First-principles data

vacancy-ordered double perovskite cesium zirconium iodide was studied in PBE (remark: doubtful), where its mean electron effective mass equals 1.19 electron masses.